DFT results

TiTa (100) (P4/nmm) (8.2 Å film) was studied in r2SCAN+SOC, where its average DOS within approximately ±0.2 eV of the Fermi level equals 1.296 states/eV per atom.